Calculated properties

Crystal & Space group & Case & Functional & Remark & Result \\
\hline
Sc2ZrMg & Pmmm & - & PET-OMat-S (machine-learned potential) & without LO-TO splitting & highest Γ-point phonon frequency 223 1/cm \\
hexagonal Zn$_{3}$SiAl & P6$_{3}$mc, no. 186 & cell parameters taken from Zn$_{3}$GaAl & LDA & doubtful: the k-mesh, or the interpolation on it, may be too coarse & density of states within about 0.2 eV of the Fermi energy 0.293 states/eV per atom \\